{"compound": "NbMnSe4", "space_group": "C2/m", "method": "r2SCAN + SOC", "Mn orbital moment for magnetization along [1 0 0.72] [Bohr magnetons]": 0.028, "Nb orbital moment for magnetization along [1 0 0.72] [Bohr magnetons]": -0.015, "orbital magnetic moment of manganese with spins along the b axis [Bohr magnetons]": 0.027}
{"compound": "SnIn2Ir2RuY3", "space_group": "Amm2", "system": "Ir-193 Mossbauer data", "method": "r²SCAN", "quadrupole splitting (QS) at the Ir site [mm/s]": 4.69, "Ir-site Vzz [×10²¹ V/m²]": 30.0, "asymmetry parameter of the electric field gradient at Ir": 0.28}
{"compound": "In12AgMg3", "space_group": "P4/mmm", "method": "r²SCAN", "ratio of bulk to shear moduli (K/G)": 8.38, "shear wave velocity [km/s]": 0.91, "average speed of sound [km/s]": 1.03, "θD [K]": 107}
{"compound": "NbGaSr2O6", "space_group": "I4/m", "system": "iron at the niobium position (FeNb), in the growth that favours it most", "method": "r2SCAN with HSE06 band edges", "remark": "further charges may be stable", "formation energy in the +3 charge state with the Fermi level at the valence band maximum [eV]": 0.03, "formation energy in the +2 charge state with the Fermi level at the valence band maximum [eV]": -0.14, "formation energy in the +1 charge state with the Fermi level at the valence band maximum [eV]": -0.12, "formation energy in the 0 charge state with the Fermi level at the valence band maximum [eV]": 0.73, "formation energy in the -1 charge state with the Fermi level at the valence band maximum [eV]": 2.86, "formation energy in the -2 charge state with the Fermi level at the valence band maximum [eV]": 5.07}
{"compound": "AlGa2Ir2CoZr3", "space_group": "Amm2", "method": "r²SCAN", "magnitude of the Ir quadrupole coupling constant [MHz]": 802, "highest Ir NQR frequency [MHz]": 403}
{"compound": "FrCl4F", "space_group": "C2/m", "method": "r2SCAN+rVV10 shifted to the HSE06 gap", "constringence": 19}
{"compound": "P3121 germanium dioxide (10-10) covered by Pnma yttrium scandate (110)", "method": "r2SCAN+rVV10", "work per unit area to separate the interface into two free surfaces [J/m^2]": 2.06, "interfacial dipole shift [eV]": -1.81}
{"compound": "P63/mmc Ti2GaN(0001) on Pbca HfO2(010)", "method": "r2SCAN+rVV10", "interfacial dipole shift [eV]": 0.69}
{"compound": "Al5W", "space_group": "P6322", "method": "HSE06 + SOC", "thermoelectric power of the undoped crystal at 900 K [μV K⁻¹]": -1}
{"compound": "Ga4Au2Pd", "space_group": "C2/m", "method": "r²SCAN", "Au-site Vzz [×10²¹ V/m²]": -19.6, "asymmetry parameter of the electric field gradient at Au": 0.97}
{"compound": "SrZn", "space_group": "Cmcm", "method": "r²SCAN", "V/N [Å3/atom]": 31.3}
{"compound": "NbScO4", "space_group": "Pnc2", "system": "niobium-on-scandium antisite (NbSc)", "method": "r2SCAN with HSE06 band edges", "emission linewidth at 300 K for hole capture by the +1 charge state [eV]": 0.55}
{"compound": "AuTa4C3", "space_group": "P63/mmc", "method": "r²SCAN", "Au-site Vzz [×10²¹ V/m²]": -38.5, "asymmetry parameter of the electric field gradient at Au": 0.00, "magnitude of the Au quadrupole coupling constant [MHz]": 509, "highest Au NQR frequency [MHz]": 255}
{"compound": "NaIrS2O8", "space_group": "C2/m", "system": "Ir-193 Mossbauer data", "method": "r²SCAN", "quadrupole splitting (QS) at the Ir site [mm/s]": 0.78, "Ir-site Vzz [×10²¹ V/m²]": 4.90, "asymmetry parameter of the electric field gradient at Ir": 0.45}
{"compound": "CoK3O2", "space_group": "Pnma", "method": "r²SCAN", "average partial charge on potassium by Bader partitioning [e]": 0.78, "average partial charge on cobalt by Bader partitioning [e]": 0.30, "average partial charge on oxygen by Bader partitioning [e]": -1.33}
{"compound": "orthorhombic perovskite TiBaO3", "system": "terbium at the barium position (TbBa), in the growth that favours it most", "method": "r2SCAN with HSE06 band edges", "remark": "further charges may be stable; By its imaginary polar vibration the perfect crystal would distort at 0 K, and these numbers are for the undistorted form", "formation energy in the 0 charge state with the Fermi level at the valence band maximum [eV]": 0.82}